Simulation summary

lanthanum yttrium oxide LaY$_7$O$_{12}$ (space group C2/c), Y-on-La antisite defect, in the growth that favours it most by r²SCAN with HSE06 band edges (remark: Its formation energy is below zero at every Fermi level, so either the crystal takes up this defect in bulk, or a competing phase that would limit it isn't listed) → formation energy with Fermi level at valence band top (charge 0) -0.21 eV, formation energy with Fermi level at valence band top (charge -1) 4.90 eV, formation energy with Fermi level at valence band top (charge -2) 10.86 eV
Ba$_3$ZnON$_2$ (space group P4/mmm), (110)-oriented surface, top layer Ba$_3$ZnON$_2$, then Ba$_3$ZnON$_2$, from the bulk band edges by DFT (r2SCAN) → electron affinity 2.00 eV
MnCrGeO$_6$ (space group P4$_2$nm), (110)-oriented surface, top layer 3 O, then Mn$_2$Cr$_2$Ge$_2$O$_6$ by r²SCAN+U → surface energy 1.01 J/m²
GaAl4P5 (space group Imm2), P vacancy, site 2b at 0 0.5 0.75, in the growth that favours it most by r²SCAN with HSE06 band edges (remark: further charges may be stable) → formation energy with Fermi level at valence band top (charge -3) 10.03 eV
RhGa$_3$ intermetallic (space group P4$_2$/mnm), (100)-oriented surface, top layer 2 Ga, then Rh by DFT (r2SCAN) → work function 4.02 eV
C7H7LiO4 (space group P21/c), F on O's site, site 4e at 0.07 0.14 0.79 by r²SCAN+rVV10 with HSE06 band edges → transition level above valence band (+1/-1) 2.67 eV, transition level below conduction band (+1/-1) 1.60 eV
CsCl-type FeCo, (111)-oriented surface, top layer Fe, then Co by DFT (r2SCAN) → work function 4.01 eV
C$_2$H$_8$NNaO$_6$P$_2$ (space group P$\bar{1}$), Na vacancy by r²SCAN+rVV10 with HSE06 band edges (remark: further charges may be stable) → unpaired electrons (charge 0) 1, unpaired electrons (charge -1) 0.00
chalcopyrite BeGeAs$_2$, Ni on the Ge site, in the growth that favours it most by r²SCAN with HSE06 band edges → formation energy with Fermi level at valence band top (charge +2) 2.51 eV, formation energy with Fermi level at valence band top (charge +1) 2.20 eV, formation energy with Fermi level at valence band top (charge 0) 1.88 eV, formation energy with Fermi level at valence band top (charge -1) 2.17 eV, formation energy with Fermi level at valence band top (charge -2) 3.12 eV, formation energy with Fermi level at valence band top (charge -3) 4.92 eV
diamond-cubic Ge (space group Fd-3m), Ga on Ge's site next to interstitial F by hybrid DFT (HSE06) (remark: shallow levels aren't counted) → highest stable charge 0 e, lowest stable charge -2 e
CsCl-type RhAl, (100)-oriented surface, top layer a half-occupied layer of Al, then Rh by DFT (r2SCAN) → surface energy 2.48 J/m²
dmitryivanovite (CaAl$_2$O$_4$), O vacancy, site 4e at 0.49 0.66 0.56 by r²SCAN with HSE06 band edges (remark: further charges may be stable) → emission width at 300 K (hole capture at charge 0) 0.80 eV
gallium tin oxide Ga$_2$SnO$_4$ (space group Ama2), (010)-oriented surface, top layer Sn, then 2 O, from the bulk band edges by hybrid DFT (HSE06) → ionization potential 6.25 eV
Sr$_2$HfGeO$_6$ (space group P4/mmm), (100)-oriented surface, top layer HfGeO$_4$, then Sr$_2$O$_2$ and, on the other side, top layer Sr$_2$O$_2$, then HfGeO$_4$ by DFT (r2SCAN) → mean surface energy 1.11 J/m², filled surface states above valence top 0.86 eV, mean tensile surface stress averaged over directions 1.9 N/m
tungstenite (WS$_2$) (space group P6$_3$/mmc), Mo on the W site neighboring the W vacancy by hybrid DFT (HSE06) (remark: another spin is within 0.1 eV) → net spin moment (charge -2) 2 μB
strontium gold sulfide SrAu$_2$S$_2$ (space group I4$_1$/amd), Au self-interstitial by r²SCAN+rVV10 with HSE06 band edges → zero phonon line (hole capture at charge 0) 1.66 eV, relaxation energy (hole capture at charge 0) 0.14 eV, emission peak if radiative (hole capture at charge 0) 1.52 eV, emission width at 300 K (hole capture at charge 0) 0.20 eV
RbCdCl3 (space group Pnma), Tm on Cd's site, in the growth that favours it most by r²SCAN+rVV10 with HSE06 band edges (remark: further charges may be stable) → formation energy with Fermi level in mid gap -0.48 eV
CaHPO4·2H2O (space group Cc) by hybrid DFT (HSE06) → computed layer band gap 6.42 eV
K$_3$HSe$_2$O$_8$ (space group C2/c), (001)-oriented surface, top layer a half-occupied layer of K, then K and 2 O, from the bulk band edges by hybrid DFT (HSE06) → electron affinity 0.98 eV
AgAl$_3$As$_2$Se$_2$ (space group P$\bar{4}$m2), Al vacancy, site 2f at 0.5 0.5 0.26 by hybrid DFT (HSE06) (remark: further charges may be stable) → transition level above valence band (+1/-2) 0.77 eV, transition level below conduction band (+1/-2) 1.29 eV, transition level above valence band (-2/-3) 1.27 eV, transition level below conduction band (-2/-3) 0.80 eV
L12 TaCo3 (space group Pm-3m), (110) surface, ending in half a plane of Co over TaCo by DFT (r2SCAN) → work function 4.61 eV
β-Ga$_2$O$_3$, Mg on the Ga site neighboring Zn on the Ga site by DFT (r2SCAN) → lowest energy found relative to the nearest pair (charge -2, 4.47 Å apart) -0.11 eV
epsilon-VO(PO$_4$) (space group Cc), (010)-oriented surface, top layer a half-occupied layer of O, then V by DFT (r2SCAN) → surface energy 0.93 J/m²
4H-SiC, F on the C site neighboring N on the C site by hybrid DFT (HSE06) (remark: F_C–N_C(+4) may not be converged) → metastable transition level above valence band (+4/+3) 0.81 eV, metastable transition level below conduction band (+4/+3) 2.33 eV